First-principles data

Q: What does DFT (PBEsol) give for Mg4IrAuIn2 (space group P-6m2)?
A: The density of states within about 0.2 eV of the Fermi energy is 0.362 states/eV per atom, the Voigt–Reuss–Hill shear modulus is 30.72 GPa, the Hill Young's modulus E_H is 81.89 GPa, the elastic constant C11 is 144.4 GPa, the elastic constant C12 is 97.15 GPa and the elastic constant C13 is 37.13 GPa.